compound	symmetry	measured	theory	bulk modulus K [GPa]
trigonal ordered Hf0.25Ti0.75As0.5P0.5	P3m1, no. 156	-	r2SCAN	137
monoclinic hafnium disulfide (HfS2)	P21/m, no. 11	HfS2 (P-3m1): bulk modulus 31.9 GPa	r2SCAN	86
CHKN4O	P21/c	-	r2SCAN+rVV10	17
tetragonal AuGa4La2Pt3	P-4m2, no. 115	-	r2SCAN	121
triclinic Ag6AuF12	P-1, no. 2	-	r2SCAN	46
cubic AuGa12Y4	Im-3m, no. 229	-	r2SCAN	84
tetragonal AgNPtSr2	P4/mmm, no. 123	-	r2SCAN	68
Ba4OI6	P63mc	-	r2SCAN+rVV10	26
tetragonal zinc thiogallate (ZnGa2S4)	I-42m, no. 121	-	r2SCAN	53
rhombohedral F6HfHg3O2	R-3m, no. 166	-	r2SCAN+rVV10	72
tetragonal NiV8	I4/mmm, no. 139	-	r2SCAN	200
MgTiIrZn	F-43m	-	r2SCAN	147